First-principles data

[r2SCAN] quartz (silicon dioxide) (space group P3221), pair made of a carbon-for-oxygen substitution and a fluorine-for-oxygen substitution (C_O–F_O), spin state with total moment 1 μB for defect charge 0 and 0 μB for defect charge -1 (remark: such barriers missed their lab check, and real ones can be far lower): ΔEb for electron capture, q = 0 (classical, from potential energy curves along the configuration coordinate) = 0.70 eV, Marcus activation energy for electron capture by the defect in charge state 0 = 0.72 eV, hole capture barrier Eb (classical, CCD, initial charge state q = -1) = 1.57 eV, non-radiative hole-capture barrier by Marcus theory, starting from charge state -1 = 1.33 eV
[HISS] β-gallia (space group C2/m), pair made of a sulfur-for-oxygen substitution and a vacancy on the gallium sublattice (S_O–V_Ga), with the Ga site 4-coordinated by O (⟨d⟩ = 1.84 Å) and the O site 3-coordinated by Ga (⟨d⟩ = 1.91 Å), net spin moment 1 μ_B at q = -2, 0 μ_B at q = -3 (remark: one charge is never the lowest (negative U); the host also self-traps holes; from an extrapolated curve; such barriers missed their lab check, and real ones can be far lower): hole capture barrier Eb (classical, CCD, initial charge state q = -3) = 1.89 eV
[DD-r2SCAN] monoclinic ZrO2 (space group P21/c), N on O's site, on the O site with 3 Zr neighbours at a mean 2.09 Å, net spin 0 μB at charge +1 and 1 μB at charge 0 (remark: one charge is never the lowest (negative U); a lower electronic state was found; one vibration describes it poorly; from an extrapolated curve; such barriers missed their lab check, and real ones can be far lower): ΔEb for electron capture, q = +1 (classical, from potential energy curves along the configuration coordinate) = 0.01 eV, Marcus activation energy for electron capture by the defect in charge state +1 = 0.03 eV
[DD-r2SCAN] cubic boron monoarsenide, vanadium-for-boron substitution, total spin moment of 2 μB in the 0 charge state and 3 μB in the -1 charge state, with a metastable structure in the -1 charge state (remark: from an extrapolated curve; such barriers missed their lab check, and real ones can be far lower): ΔEb for electron capture, q = 0 (classical, from potential energy curves along the configuration coordinate) = 0.00 eV
[DD-r2SCAN] 2H-tungsten disulphide, chlorine-for-sulfur substitution (Cl_S), spin state with total moment 0 μB for defect charge +1 and 1 μB for defect charge 0 (remark: such barriers missed their lab check, and real ones can be far lower): hole capture barrier Eb (classical, CCD, initial charge state q = 0) = 0.44 eV
[r2SCAN] wurtzite aluminium nitride (space group P63mc), pair made of a vacancy on the aluminum sublattice and a vacancy on the nitrogen sublattice (V_Al–V_N), spin state with total moment 1 μB for defect charge -1 and 0 μB for defect charge -2 (remark: the carrier changes its orbital on the way; from an extrapolated curve; such barriers missed their lab check, and real ones can be far lower): hole capture barrier Eb (classical, CCD, initial charge state q = -2) = 0.32 eV
[r2SCAN] magnesia (space group Fm-3m), osmium-for-magnesium substitution (Os_Mg), spin state with total moment 3 μB for defect charge +3 and 2 μB for defect charge +2 (remark: such barriers missed their lab check, and real ones can be far lower): hole capture barrier Eb (classical, CCD, initial charge state q = +2) = 0.01 eV, non-radiative hole-capture barrier by Marcus theory, starting from charge state +2 = 0.01 eV
[r2SCAN] monoclinic hafnium dioxide, pair made of a strontium-for-hafnium substitution and interstitial lithium (Sr_Hf–Li_i), total spin moment of 1 μB in the 0 charge state and 0 μB in the -1 charge state, with a metastable structure in the -1 charge state (remark: one charge is never the lowest (negative U); the host also self-traps holes; from an extrapolated curve; such barriers missed their lab check, and real ones can be far lower): hole capture barrier Eb (classical, CCD, initial charge state q = -1) = 0.13 eV, non-radiative hole-capture barrier by Marcus theory, starting from charge state -1 = 0.16 eV
[DD-r2SCAN] wurtzite zinc(II) oxide (space group P63mc), arsenic-for-oxygen substitution (As_O), spin state with total moment 2 μB for defect charge +1 and 1 μB for defect charge 0 (remark: the carrier changes its orbital on the way; from an extrapolated curve; such barriers missed their lab check, and real ones can be far lower): ΔEb for electron capture, q = +1 (classical, from potential energy curves along the configuration coordinate) = 0.32 eV, hole capture barrier Eb (classical, CCD, initial charge state q = 0) = 0.49 eV
[HISS] rutile titania, rhenium-for-titanium substitution (Re_Ti), total spin moment of 1 μB in the +2 charge state and 2 μB in the +1 charge state, with a metastable structure in the +1 charge state (remark: depends on the cell's size; such barriers missed their lab check, and real ones can be far lower): ΔEb for electron capture, q = +2 (classical, from potential energy curves along the configuration coordinate) = 0.18 eV, Marcus activation energy for electron capture by the defect in charge state +2 = 0.12 eV
[DD-r2SCAN] 3C-gallium(III) phosphide, vacancy on the phosphorus sublattice (V_P), spin state with total moment 1 μB for defect charge +2 and 0 μB for defect charge +1 (remark: one charge is never the lowest (negative U); such barriers missed their lab check, and real ones can be far lower): hole capture barrier Eb (classical, CCD, initial charge state q = +1) = 0.11 eV
[HSE06] hexagonal lanthanum(III) oxide (space group P-3m1), oxygen self-interstitial (O_i), total spin moment of 0 μB in the 0 charge state and 1 μB in the -1 charge state, with a metastable structure in the 0 charge state (remark: a lower electronic state was found; one charge is never the lowest (negative U); one vibration describes it poorly; from an extrapolated curve; such barriers missed their lab check, and real ones can be far lower): ΔEb for electron capture, q = 0 (classical, from potential energy curves along the configuration coordinate) = 0.10 eV, Marcus activation energy for electron capture by the defect in charge state 0 = 0.02 eV
[HISS] alpha-Al2O3 (space group R-3c), As on O's site, net spin 1 μB at charge 0 and 0 μB at charge -1 (remark: such barriers missed their lab check, and real ones can be far lower): ΔEb for electron capture, q = 0 (classical, from potential energy curves along the configuration coordinate) = 1.73 eV, Marcus activation energy for electron capture by the defect in charge state 0 = 1.75 eV
[HSE06] c-indium sesquioxide, tellurium-for-oxygen substitution (Te_O), spin state with total moment 0 μB for defect charge +4 and 1 μB for defect charge +3 (remark: it has rearranged away from the named sites; one charge is never the lowest (negative U); from an extrapolated curve; such barriers missed their lab check, and real ones can be far lower): ΔEb for electron capture, q = +4 (classical, from potential energy curves along the configuration coordinate) = 0.06 eV, Marcus activation energy for electron capture by the defect in charge state +4 = 0.07 eV
[HSE06] diamond cubic elemental silicon, pair made of substitutional boron and a silicon self-interstitial (B_Si–Si_i), spin state with total moment 0 μB for defect charge +1 and 1 μB for defect charge 0 (remark: one charge is never the lowest (negative U); the carrier changes its orbital on the way; such barriers missed their lab check, and real ones can be far lower): hole capture barrier Eb (classical, CCD, initial charge state q = 0) = 0.14 eV
[HSE06] beta-trisilicon tetranitride (space group P63/m), pair made of a carbon-for-silicon substitution and a vacancy on the nitrogen sublattice (C_Si–V_N), N site, CN = 3 (Si), d_avg = 1.74 Å, M = 0 μB (q = -1), 1 μB (q = -2), metastable at q = -1 (remark: such barriers missed their lab check, and real ones can be far lower): ΔEb for electron capture, q = -1 (classical, from potential energy curves along the configuration coordinate) = 0.37 eV, Marcus activation energy for electron capture by the defect in charge state -1 = 0.34 eV
[DD-r2SCAN] cubic Sc2O3 (space group Ia-3), Mg on Sc's site, on the Sc site with 6 O neighbours at a mean 2.12 Å, net spin 2 μB at charge +1 and 1 μB at charge 0 (remark: the same atoms are lower as another defect; from an extrapolated curve; such barriers missed their lab check, and real ones can be far lower): hole capture barrier Eb (classical, CCD, initial charge state q = 0) = 0.01 eV, non-radiative hole-capture barrier by Marcus theory, starting from charge state 0 = 0.02 eV
[HSE06] zinc-blende gallium(III) arsenide (space group F-43m), pair made of a vacancy on the arsenic sublattice and interstitial hydrogen (V_As–H_i), spin state with total moment 1 μB for defect charge +1 and 0 μB for defect charge 0 (remark: one charge is never the lowest (negative U); one vibration describes it poorly; such barriers missed their lab check, and real ones can be far lower): ΔEb for electron capture, q = +1 (classical, from potential energy curves along the configuration coordinate) = 0.17 eV
[DD-r2SCAN] 4H-SiC (space group P63mc), vanadium (V, which isn't a vacancy) on Si's site next to interstitial H, on the quasi-cubic site of Si, net spin 1 μB at charge -1 and 2 μB at charge -2 (remark: such barriers missed their lab check, and real ones can be far lower): ΔEb for electron capture, q = -1 (classical, from potential energy curves along the configuration coordinate) = 0.25 eV, Marcus activation energy for electron capture by the defect in charge state -1 = 0.23 eV
[DD-r2SCAN] wurtzite GaN (space group P63mc), O on N's site next to a vacancy of Ga, net spin 2 μB at charge 0 and 1 μB at charge -1 (remark: the spin is unsure; the carrier changes its orbital on the way; from an extrapolated curve; such barriers missed their lab check, and real ones can be far lower): ΔEb for electron capture, q = 0 (classical, from potential energy curves along the configuration coordinate) = 0.75 eV
[r2SCAN] zinc-blende ZnTe, nickel-for-zinc substitution (Ni_Zn), spin state with total moment 2 μB for defect charge 0 and 1 μB for defect charge -1 (remark: from an extrapolated curve; such barriers missed their lab check, and real ones can be far lower): hole capture barrier Eb (classical, CCD, initial charge state q = -1) = 1.02 eV
[DD-r2SCAN] antiferrodistortive strontium titanium oxide, rhodium-for-titanium substitution (Rh_Ti), spin state with total moment 3 μB for defect charge +2 and 2 μB for defect charge +1 (remark: the carrier changes its orbital on the way; depends on the cell's size; may include a distortion of the host itself; from an extrapolated curve; such barriers missed their lab check, and real ones can be far lower): ΔEb for electron capture, q = +2 (classical, from potential energy curves along the configuration coordinate) = 1.53 eV
[HSE06] rutile stannic oxide, sulfur-for-oxygen substitution (S_O), total spin moment of 0 μB in the +6 charge state and 1 μB in the +5 charge state, with a metastable structure in the +5 charge state (remark: it has rearranged away from the named sites; one charge is never the lowest (negative U); the same atoms are lower as another defect; an unsure charge correction; one vibration describes it poorly; such barriers missed their lab check, and real ones can be far lower): hole capture barrier Eb (classical, CCD, initial charge state q = +5) = 0.19 eV
[DD-r2SCAN] hafnium zirconate (space group Pc), rhodium-for-hafnium substitution (Rh_Hf), spin state with total moment 2 μB for defect charge +1 and 1 μB for defect charge 0 (remark: the host also self-traps holes; from an extrapolated curve; such barriers missed their lab check, and real ones can be far lower): hole capture barrier Eb (classical, CCD, initial charge state q = 0) = 0.08 eV
[HISS] indium gallium zinc oxide (space group P2/m), pair made of a hafnium-for-indium substitution and interstitial fluorine (Hf_In–F_i), ordered cation arrangement, at the In site with 6 O nearest neighbours, mean distance 2.19 Å, net magnetization 0 μB in charge state +2 and 1 μB in charge state +1 (remark: the same atoms are lower as another defect; a lower electronic state was found; from an extrapolated curve; such barriers missed their lab check, and real ones can be far lower): ΔEb for electron capture, q = +2 (classical, from potential energy curves along the configuration coordinate) = 0.08 eV, Marcus activation energy for electron capture by the defect in charge state +2 = 0.00 eV, non-radiative hole-capture barrier by Marcus theory, starting from charge state +1 = 0.54 eV
[HISS] cubic yttrium(III) oxide (space group Ia-3), vacancy on the yttrium sublattice (V_Y), 6-fold O-coordinated Y site, mean distance 2.28 Å, total magnetic moment 3 μB for q = +2 and 2 μB for q = +1 (remark: the spin is unsure; from an extrapolated curve; such barriers missed their lab check, and real ones can be far lower): ΔEb for electron capture, q = +2 (classical, from potential energy curves along the configuration coordinate) = 2.35 eV
[HISS] alpha-quartz germanium oxide, fluorine-for-oxygen substitution (F_O), total spin moment of 1 μB in the 0 charge state and 0 μB in the -1 charge state, with a metastable structure in the 0 charge state (remark: one charge is never the lowest (negative U); it has rearranged away from the named sites; one vibration describes it poorly; such barriers missed their lab check, and real ones can be far lower): ΔEb for electron capture, q = 0 (classical, from potential energy curves along the configuration coordinate) = 0.02 eV, Marcus activation energy for electron capture by the defect in charge state 0 = 0.00 eV, non-radiative hole-capture barrier by Marcus theory, starting from charge state -1 = 0.36 eV
[r2SCAN] boron nitride (space group F-43m), cobalt-for-boron substitution (Co_B), spin state with total moment 1 μB for defect charge +1 and 2 μB for defect charge 0 (remark: the carrier changes its orbital on the way; from an extrapolated curve; such barriers missed their lab check, and real ones can be far lower): hole capture barrier Eb (classical, CCD, initial charge state q = 0) = 0.20 eV
[DD-r2SCAN] cubic zinc(II) sulfide, silver-for-zinc substitution (Ag_Zn), spin state with total moment 2 μB for defect charge +1 and 1 μB for defect charge 0 (remark: from an extrapolated curve; such barriers missed their lab check, and real ones can be far lower): hole capture barrier Eb (classical, CCD, initial charge state q = 0) = 0.00 eV, non-radiative hole-capture barrier by Marcus theory, starting from charge state 0 = 0.00 eV